DFT results

We ran GGA-PBEsol on Hf2SiN4 [Cc] and found that its formation energy is -1.50 eV/atom.